| compound | space group | system | method | volume that one added Ag atom takes up [Å³] | change of the cell's net moment with one Ag atom added [μB] |
|---|---|---|---|---|---|
| Cd6SnSe4S4 | P-42m | interstitial Ag | r²SCAN+rVV10 | 23.6 | 0.00 |